We ran ωB97M-V/SMD//B3LYP-D4 on the aqueous cleavage of the Si-O bond of Si(OH)2F-OH by F⁻ with NH4⁺ (3 further explicit waters, etchant at 1 mol/L, its parts already together, associative path) (remark: this method missed its lab check) and found that its electronic energy of the pre-reaction complex with respect to the separated reactants is -63.4 kJ/mol, its electronic energy of the first transition state (Si-F bond formation) relative to the separated reactants is -45.2 kJ/mol, its electronic energy ΔE of the first intermediate (an adduct) with the separated reactants as zero is -78.1 kJ/mol, its electronic energy of the second transition state (2 hydrogen transfers) with respect to the isolated reactants is -11.9 kJ/mol, its ΔE_el(TS3, Si–O cleavage + H transfer) vs. separated reactants is -14.2 kJ/mol and its E_elec(PC) rel. to isolated reactants is -48.6 kJ/mol.
When the aqueous oxidation of the Ge-H bond of Ge(GeH3)3-H (a cluster model of germanium) by peracetic acid with HF (3 further explicit waters, etchant at 1 mol/L, its parts already together, one-step oxidation) is calculated with ωB97M-V/C-PCM//B3LYP-D4 (remark: this method missed its lab check; B3LYP-D4 and ωB97M-V disagree, so the saddle may be misplaced; probably too high, as this functional overestimates saddles with a long O-O bond; ωB97M-V's barriers for Ge and SiGe are far above those from measured etch rates), the free energy of activation ΔG_act (25 °C, max. rise from reactants or any prior minimum) is 136.6 kJ/mol and the log10 of the Eyring rate constant per bond (s⁻¹) at 25 °C and 1 M preassociated etchant is -11.1.
When a Si atom (in H7NSi3; bonded to 2 H and N, and to O of the surface; one of 2 alike) of reacted trisilylamine (split into H8NSi3 (on Hf and O) and H (on Hf)) on clean m-HfO2(001) (coverage 0.95 per nm²) is calculated with r²SCAN on r²SCAN+rVV10 geometries (remark: the surface is metastable, as it has a lower form; other products may be lower), the Bader charge on Si in the ground state is 2.89 e, the final-state Bader charge of Si, including the core-hole charge is 2.50 e, the increase in the adsorbate's Bader electron population with the core hole (an overestimate of the charge transfer) is 0.34 and the range of initial-state Si 2p3/2 core-level shifts among like atoms (max − min) is 0.27 eV.
We ran HSE06 ΔSCF on r²SCAN+rVV10 geometries on a surface O atom (bonded to H and 2 La, and to Ta of the adsorbate; donating an H bond to O; 0.1 Å above the adsorbate-free surface's top heavy atom) beside the adsorbed product of the step O-H* + Ta(NMe2)5 → O-Ta(NMe2)4* + HNMe2 on hydroxylated h-La2O3(0001) with 10.0 OH nm⁻² (coverage 0.83 per nm²) (remark: its lab check passed, but had no case like this; one of several forms of this termination; the surface is metastable, as it has a lower form; the product may have lower forms; a little less sure, as it converged slowly) and found that its O 1s binding energy (referenced to the vacuum level of the adsorbate-free surface, calibrated to one measured line) is 534.63 eV.
We ran optB86b-vdW on r²SCAN geometries on Au dissolved in MoN [#62] (rich limits set by the pure elements or spontaneous vacancies, ignoring other compounds) (remark: the same calculation in r2SCAN missed its lab check; the perfect host can distort, which makes this less sure; this route is in doubt) and found that its equilibrium E_a for Mo-vacancy-assisted diffusion from the ground-state site, Mo-rich is 3.38 eV and its equilibrium E_a for Mo-vacancy-assisted diffusion from the ground-state site, N-rich is 2.31 eV.
When Ba_Si in 4H-SiC [#186] (4H polytype, quasi-cubic (k) Si site, charge -2) is calculated with r²SCAN + T-matrix (remark: not checked against measurements; the defect's scattering is probably a little low; a charged defect's resonance can depend on the cell's size), the frequency of the lowest phonon-scattering resonance, sharp or broad, determined from scattering phase shifts is 3.0 THz.
When hydroxylated α-Al2O3(1-102), with 4.1 terminal OH and 4.1 bridging OH per nm², after replacing 8.2 OH per nm² by Cl (1.22 nm² cell) is calculated with r²SCAN+rVV10 (remark: a rebuilt layer, which a real surface needn't reach; from a provisional projection; the starting surface has a lower form), the initial mean ICOHP of intact Al–O backbonds, surface Al later bonded to 1 added Cl is -4.55 eV and the avg. ICOHP (Al–O back bonds, intact), after modification, surface Al bound to 1 added Cl is -4.83 eV.
We ran LAK on r²SCAN geometries on an O atom (bonded to 3 Ga at 1.84 to 1.96 Å) in amorphous In-Ga oxide (In:Ga = 1:2) (defect-free, quenched sample 6) (remark: such values missed their lab check; a learned potential made the glass) and found that its NQCC C_Q for ¹⁷O is 5.66 MHz.
We ran DD-PBE0 on HSE06 geometries on interstitial H next to interstitial H in ZrSiO4 [I41/amd] (charge -1, spin 1/2, about C1 symmetry, nucleus: H with 1 H at 0.74 Å and 2 Zr at 2.31 to 2.46 Å, part of the defect, 2.31 Å from the atom with the most spin) (remark: this charge is never the stable one) and found that its ¹H Fermi contact coupling is -10.8 MHz, its axial component b of the ¹H hyperfine tensor (with A∥ = a + 2b) is 10.3 MHz and its spin density integrated over the atom's Voronoi cell is 0.070 electrons.
When HCOO adsorbed on Ru(10-15) precovered with 1.8 (EtCp) per nm² (1.69 nm² cell) is calculated with r²SCAN+rVV10//rev-vdW-DF2 (remark: the same calculation in rev-vdW-DF2 missed its lab check on clean surfaces; the clean surface's cell may differ in width), the adsorption energy difference from the bare surface (positive if weaker) is -0.10 eV.
When a Ga atom (neighbours O at 1.81, 1.84, 1.84 and 1.89 Å; nearest metal Zn at 2.74 Å) in Ga-Zn-O in the amorphous phase (Ga:Zn at. ratio 1:2) (defect-free, quenched sample 4) is calculated with HSE06 ΔSCF on r²SCAN geometries (remark: not checked against measurements; a learned potential made the glass), the Ga 2p core-level shift (CLS) from the mean Ga binding energy in the pristine film is -0.12 eV.
When PH* dissociation to H* and P* on the Al/Ru-terminated RuAl(110) surface is calculated with harmonic transition-state theory on RPBE//rev-vdW-DF2, the log10 of the forward rate constant in s⁻¹ at 200 °C is 9.4, the log10 of the forward rate constant in s⁻¹ at 300 °C is 10.0, the log10 of the forward rate constant in s⁻¹ at 400 °C is 10.4 and the log10 of the reverse rate constant in s⁻¹ at 300 °C, per site at unit coverages is 2.6.
When CH3CH2CH3 adsorbed on Rh(100) is calculated with r²SCAN+rVV10//rev-vdW-DF2 (remark: the same calculation in rev-vdW-DF2 missed its lab check), the chemisorption or physisorption energy (negative if bound) is -0.59 eV and the formation energy (reference species: CH4(g), H2(g)) is 0.92 eV.
We ran r²SCAN-D4/SMD//B3LYP-D4 on aqueous Si-O scission with OH⁻ as the etching species (Si(OSiH3)F2-OSiH3 cluster for SiO2) (6 further explicit waters, etchant at 1 mol/L, associative path) (remark: this method missed its lab check) and found that its free energy of activation ΔG_act (25 °C, max. rise from reactants or any prior minimum) is 56.8 kJ/mol and its log10 of the Eyring rate constant per bond (s⁻¹) at 25 °C and 1 M etchant is 2.8.
We ran r²SCAN+rVV10 on the reaction F* + BF2* → BF3 (ligand's removal by a reducing agent's fragment; following BF3 → BF2* + F*; the grafted B is bonded to one Pt of the surface) on pristine Pt(111) surface (1.07 nm² cell) (remark: its electronic state is in doubt; the saddle may be that of another motion) and found that its zero-point energy difference between transition state and initial state is -0.01 eV.
We ran LAK on r²SCAN geometries on an In atom (bonded to 6 O; to 5 O without the defect; 3.83 Å from the defect) at interstitial H (charge -1; as H on metal; nearest metals In at 1.8 Å, In at 1.9 Å, Zn at 2.6 Å, In at 3.2 Å and Zn at 3.5 Å) in amorphous In-Zn oxide (In:Zn = 2:1) (remark: such values missed their lab check, which had only other elements; a learned potential made the glass; usually not the lowest form at this charge) and found that its ¹¹⁵In NQCC (C_Q) is -121 MHz.
When an In atom (bonded to 6 O; 2.36 Å from the defect) at an O vacancy (charge +2; the missing O was bonded to 3 In and 1 Ga; nearest metals In at 2.4 Å, In at 2.4 Å, Ga at 2.5 Å, In at 2.6 Å and Ga at 3.1 Å) in In-Ga-O in the amorphous phase (In:Ga at. ratio 1:1) is calculated with HSE06 on r²SCAN geometries (remark: such values missed their lab check, which had only other elements; a learned potential made the glass; includes a lasting rearrangement of the glass; the sign means little, as η is near 1), the ¹¹⁵In NQCC (C_Q) is -346 MHz.
When Ti_Al in AlAs (net spin 1 μB at charge 0 and 2 μB at charge -1) is calculated with DFT (r2SCAN) (remark: such values missed their lab check), the reorganisation energy λ for q = 0, starting at the q = -1 equilibrium geometry is 0.11 eV, the Huang–Rhys factor for lattice relaxation after the charge-state change -1 → 0, evaluated in charge state 0 is 4.0, the effective harmonic phonon energy of the q = 0 potential energy curve in the 0/-1 configuration coordinate diagram is 25 meV, the reorganisation energy λ for q = -1, starting at the q = 0 equilibrium geometry is 0.11 eV, the Huang–Rhys factor for lattice relaxation after the charge-state change 0 → -1, evaluated in charge state -1 is 3.9 and the effective harmonic phonon energy of the q = -1 potential energy curve in the 0/-1 configuration coordinate diagram is 25 meV.
We ran DFT (r2SCAN) on an O atom (bonded to 1 In and 2 Ga; 3.69 Å from the defect) at interstitial H (charge -1; as a hydroxyl; nearest metals Ga at 2.2 Å, Ga at 2.3 Å, In at 2.7 Å, Ga at 3.3 Å and Ga at 3.6 Å) in amorphous In-Ga oxide (In:Ga = 1:5) (remark: not checked against measurements; a learned potential made the glass; the structure isn't a minimum in HSE06; it may ionize in a larger cell; metals trap two of the electrons, and in HSE06 such forms are almost never as stable as charge +1; without the cell's charged background, about 0.2 eV higher per unit of positive charge; with the core hole its sign may differ) and found that its initial-state O 1s core-level binding energy shift relative to the O average in the defect-free film is 0.09 eV and its initial-state ΔBE(O 1s) vs. the same atom without the defect is -0.16 eV.
When Hg_Al in AlN (charge 0, spin 1/2, about C3v symmetry, nucleus: N with 4 Al at 1.89 Å, 2.86 Å from the atom with the most spin, mean of 3 alike) is calculated with r²SCAN on HSE06 geometries, the ¹⁴N NQCC is -0.08 MHz and the spin density integrated over the atom's Voronoi cell is 0.039 electrons.
When Rh_i in β-Si3N4 [#176] (charge -2, spin 1/2, about C3h symmetry, nucleus: Si with 4 N at 1.73 to 1.75 Å, 3.08 Å from the atom with the most spin, mean of 6 alike) is calculated with hybrid DFT (HSE06) (remark: this charge is never the stable one; the isotropic part lacks core polarization), the ²⁹Si principal hyperfine coupling constant (smallest in magnitude) is 1.92 MHz, the ²⁹Si hyperfine parameter A_2 (principal values ordered by magnitude) is 2.70 MHz and the ²⁹Si HF tensor principal value A_ii (largest in magnitude) is 2.91 MHz.
We ran binary-encounter-Bethe (BEB) theory on G0W0 levels//ωB97X-D3(BJ) on gaseous Ga(OH)2 (name: dihydroxogallium) (remark: not checked against measurements) and found that its total cross section for ionization by electron impact at 10 eV is 0.0929 Å², its total cross section for ionization by electron impact at 12 eV is 0.272 Å², its total cross section for ionization by electron impact at 15 eV is 1.04 Å², its total cross section for ionization by electron impact at 20 eV is 2.47 Å², its total cross section for ionization by electron impact at 30 eV is 4.51 Å² and its total cross section for ionization by electron impact at 50 eV is 6.53 Å².
We ran RPBE on rescaled r²SCAN geometries on a freestanding 0.69-nm-thick (010)-oriented thin film of PdSi [#62] (4 atomic layers) (remark: not checked against measurements) and found that its energy ΔE above the bulk crystalline phase (T = 0 K) is 0.308 eV per atom and its excess energy per unit nominal surface area at 0 K is 1.13 J m⁻².
We ran DFT (r2SCAN) on a Ga atom (with a share of the trapped electrons; neighbours O at 1.92, 1.93 and 1.96 Å; nearest metal Ga at 2.39 Å; 3.39 Å from the defect) at interstitial H (charge -1; as a hydroxyl; nearest metals Ga at 2.5 Å, Ga at 2.5 Å, Ga at 2.5 Å, Zn at 2.6 Å and Ga at 3.2 Å) in Ga-Zn-O in the amorphous phase (Ga:Zn at. ratio 5:1) (remark: such values missed their lab check; a learned potential made the glass; metals trap two of the electrons) and found that its ⁷¹Ga QCC (C_Q) is -30.6 MHz and its quadrupolar asymmetry parameter η_Q is 0.17.